Calculated properties

Within LDA, Zn3Ga2Sn3N8 in P-4 is found to have a Hill-averaged shear modulus G_H of 81.05 GPa, a polycrystalline Young's modulus (Hill) of 208.9 GPa, an elastic modulus C11 of 225.5 GPa and an elastic modulus C12 of 135.6 GPa.

Within SevenNet-0 (machine-learned potential), Ba2Cu3O5 in Cmmm is found to have a Hill-averaged shear modulus G_H of 41.09 GPa, a polycrystalline Young's modulus (Hill) of 107.2 GPa, a maximum phonon frequency at Γ (simulation cell) of 504.1 cm⁻¹, a ν (Hill average) of 0.305, an isotropic aggregate V_P of 5.003 km s⁻¹ and a S-wave velocity of the polycrystalline material of 2.651 km s⁻¹.

Within PET-OMAD-S (machine-learned potential), MgCd3ZnS3Se2 in Cm is found to have a Hill-averaged shear modulus G_H of 18.11 GPa, a polycrystalline Young's modulus (Hill) of 49.14 GPa, a maximum phonon frequency at Γ (simulation cell) of 334.8 cm⁻¹, an energy of mixing ΔE_mix (reference states: Cd4ZnS3Se2 and Mg4ZnS3Se2, both in space group Cm) of 8.362 meV/atom, a ν (Hill average) of 0.357 and an isotropic aggregate V_P of 4.187 km s⁻¹.

Nb5S2 in I4/mmm was studied in MACE-MPA-0 (machine-learned potential), where its Hill-averaged shear modulus G_H equals 48.79 GPa, its polycrystalline Young's modulus (Hill) equals 125.7 GPa, its elastic modulus C11 equals 240.1 GPa, its elastic modulus C12 equals 81.62 GPa, its elastic modulus C13 equals 46.74 GPa and its elastic modulus C33 equals 121.3 GPa.

ordered Hf0.5Zr0.5O2 in I41/a was studied in r2SCAN, where its Hill-averaged shear modulus G_H equals 68.25 GPa, its polycrystalline Young's modulus (Hill) equals 183.6 GPa, its energy of mixing ΔE_mix (reference states: HfO2 and ZrO2, both in space group P42/nmc) equals 0.847 meV/atom and its ν (Hill average) equals 0.345.

Hg2Zn2S2TeSe in Cm was studied in Stillinger-Weber (force field), where its Hill-averaged shear modulus G_H equals 24.69 GPa, its polycrystalline Young's modulus (Hill) equals 66.23 GPa, its maximum phonon frequency at Γ (simulation cell) equals 418.7 cm⁻¹, its energy of mixing ΔE_mix (reference states: HgZnSSe and HgZnSTe, both in space group Cm) equals 8.002 meV/atom, its ν (Hill average) equals 0.341 and its isotropic aggregate V_P equals 3.924 km s⁻¹.

Ta4Co5IrAl6 in Fmm2 was studied in PET-OMat-S (machine-learned potential), where its Hill-averaged shear modulus G_H equals 56.22 GPa, its polycrystalline Young's modulus (Hill) equals 151.8 GPa, its maximum phonon frequency at Γ (simulation cell) equals 403.7 cm⁻¹, its energy of mixing ΔE_mix (reference states: Ta2Co3Al3 and Ta2Ir3Al3, both in space group P-4m2) equals 0.695 meV/atom, its ν (Hill average) equals 0.350 and its isotropic aggregate V_P equals 4.923 km s⁻¹.

Within rVV10, BiSbSSe2 in Pm is found to have a Hill-averaged shear modulus G_H of 21.88 GPa, a polycrystalline Young's modulus (Hill) of 55.15 GPa, a maximum phonon frequency at Γ (simulation cell) of 230.0 cm⁻¹, an energy of mixing ΔE_mix (reference states: Sb2SSe2 and Bi2SSe2, both in space group R3m) of 0.577 meV/atom and a ν (Hill average) of 0.260.

ScVB4 in P6/mmm was studied in PET-OMAD-S (machine-learned potential), where its Hill-averaged shear modulus G_H equals 215.8 GPa, its polycrystalline Young's modulus (Hill) equals 485.6 GPa, its elastic modulus C11 equals 559.1 GPa, its elastic modulus C12 equals 55.70 GPa, its elastic modulus C13 equals 94.07 GPa and its elastic modulus C33 equals 363.4 GPa.

La4Hf2TiO12 in R-3 was studied in MACE-MPA-0 (machine-learned potential), where its Hill-averaged shear modulus G_H equals 73.58 GPa, its polycrystalline Young's modulus (Hill) equals 190.4 GPa, its elastic modulus C11 equals 287.0 GPa, its elastic modulus C12 equals 134.4 GPa, its elastic modulus C13 equals 99.18 GPa and its elastic modulus C33 equals 189.1 GPa.

FeCo3Pd2 in P-3m1 was studied in EAM (force field), where its Hill-averaged shear modulus G_H equals 57.31 GPa, its polycrystalline Young's modulus (Hill) equals 154.8 GPa, its elastic modulus C11 equals 270.0 GPa, its elastic modulus C12 equals 132.9 GPa, its elastic modulus C13 equals 113.9 GPa and its elastic modulus C33 equals 293.0 GPa.

Ti4Cu9Ag3 in Pm-3m was studied in EAM (force field), where its Hill-averaged shear modulus G_H equals 25.91 GPa, its polycrystalline Young's modulus (Hill) equals 71.91 GPa, its maximum phonon frequency at Γ (simulation cell) equals 269.3 cm⁻¹ and its ν (Hill average) equals 0.388.

Within PBEsol, Cs2AgCl7 in I4/mmm is found to have a Hill-averaged shear modulus G_H of 6.27 GPa, a polycrystalline Young's modulus (Hill) of 16.49 GPa, an elastic modulus C11 of 23.66 GPa, an elastic modulus C12 of 18.87 GPa and an elastic modulus C13 of 2.92 GPa.

Within PET-OMAD-S (machine-learned potential), ScTi4Ir5 in P4/mmm is found to have a Hill-averaged shear modulus G_H of 80.23 GPa, a polycrystalline Young's modulus (Hill) of 213.2 GPa, an elastic modulus C11 of 343.5 GPa, an elastic modulus C12 of 109.0 GPa, an elastic modulus C13 of 165.8 GPa and an elastic modulus C33 of 296.3 GPa.

Within MACE-MPA-0 (machine-learned potential), MoWSi6C8 in Amm2 is found to have a Hill-averaged shear modulus G_H of 93.48 GPa, a polycrystalline Young's modulus (Hill) of 239.2 GPa, a maximum phonon frequency at Γ (simulation cell) of 716.0 cm⁻¹, an energy of mixing ΔE_mix (reference states: MoSi3C4 and WSi3C4, both in space group Fmm2) of -0.938 meV/atom, a ν (Hill average) of 0.280 and an isotropic aggregate V_P of 7.839 km s⁻¹.

Cs4RbCuSb2 in R-3m was studied in SevenNet-0 (machine-learned potential), where its Hill-averaged shear modulus G_H equals 6.86 GPa, its polycrystalline Young's modulus (Hill) equals 17.60 GPa, its elastic modulus C11 equals 21.90 GPa, its elastic modulus C12 equals 8.90 GPa, its elastic modulus C13 equals 8.51 GPa and its elastic modulus C33 equals 26.40 GPa.

Within SevenNet-l3i5 (machine-learned potential), Cs2PdH4 in P42/mnm is found to have a Hill-averaged shear modulus G_H of 3.27 GPa, a polycrystalline Young's modulus (Hill) of 8.74 GPa, an elastic modulus C11 of 15.12 GPa, an elastic modulus C12 of 8.53 GPa, an elastic modulus C13 of 5.39 GPa and an elastic modulus C33 of 13.33 GPa.

ScBiSe3 in R3m was studied in rVV10, where its Hill-averaged shear modulus G_H equals 20.85 GPa, its polycrystalline Young's modulus (Hill) equals 52.84 GPa, its elastic modulus C11 equals 83.34 GPa and its elastic modulus C12 equals 26.12 GPa.

Within PET-OMat-S (machine-learned potential), Ba4CaZn in P4/mmm is found to have a Hill-averaged shear modulus G_H of 6.70 GPa, a polycrystalline Young's modulus (Hill) of 16.70 GPa, an elastic modulus C11 of 23.51 GPa, an elastic modulus C12 of 2.08 GPa, an elastic modulus C13 of 7.65 GPa and an elastic modulus C33 of 16.58 GPa.

Li2SeO4 in P4122 was studied in PBEsol, where its Hill-averaged shear modulus G_H equals 45.87 GPa, its polycrystalline Young's modulus (Hill) equals 115.9 GPa, its elastic modulus C11 equals 150.8 GPa, its elastic modulus C12 equals 38.58 GPa, its elastic modulus C13 equals 61.09 GPa and its elastic modulus C33 equals 113.0 GPa.

Within PBEsol, Ga5AlN3Sb3 in Cm is found to have a Hill-averaged shear modulus G_H of 45.42 GPa, a polycrystalline Young's modulus (Hill) of 116.9 GPa, a ν (Hill average) of 0.287, an isotropic aggregate V_P of 5.053 km s⁻¹, a S-wave velocity of the polycrystalline material of 2.764 km s⁻¹ and a θ_D from the mean sound velocity of 348.7 K.

LaCuSTe in P21/c was studied in PET-MAD-S 1.6+D3(BJ) (machine-learned potential), where its Hill-averaged shear modulus G_H equals 32.71 GPa, its polycrystalline Young's modulus (Hill) equals 84.46 GPa, its ν (Hill average) equals 0.291, its isotropic aggregate V_P equals 4.143 km s⁻¹, its S-wave velocity of the polycrystalline material equals 2.249 km s⁻¹ and its θ_D from the mean sound velocity equals 261.8 K.

Within MACE-MPA-0 (machine-learned potential), BaSrCu2Ge6 in Amm2 is found to have a Hill-averaged shear modulus G_H of 20.49 GPa, a polycrystalline Young's modulus (Hill) of 54.53 GPa, a maximum phonon frequency at Γ (simulation cell) of 181.0 cm⁻¹, an energy of mixing ΔE_mix (reference states: SrCuGe3 and BaCuGe3, both in space group I4mm) of 0.693 meV/atom, a ν (Hill average) of 0.331 and an isotropic aggregate V_P of 3.643 km s⁻¹.

Zn3Hg2Se2Te3 in Cm was studied in Stillinger-Weber (force field), where its Hill-averaged shear modulus G_H equals 21.12 GPa, its polycrystalline Young's modulus (Hill) equals 56.13 GPa, its maximum phonon frequency at Γ (simulation cell) equals 301.4 cm⁻¹, its ν (Hill average) equals 0.329, its isotropic aggregate V_P equals 3.512 km s⁻¹ and its S-wave velocity of the polycrystalline material equals 1.775 km s⁻¹.